Calculated properties

DFT (r2SCAN) predicts that Er on top of InP(110) has an energy per unit interface area of -3.34 J/m^2.
DFT (r2SCAN) predicts that Zr3Si2 on top of Si(111), with Ga segregation has an energy per unit interface area of 0.75 J/m^2.
DFT (r2SCAN) gives ZrBi on top of AlN(0001) an energy per unit interface area of 1.78 J/m^2.
DFT (r2SCAN) gives Ni2Ga3 on top of AlGaN2(000-1) an energy per unit interface area of 2.03 J/m^2.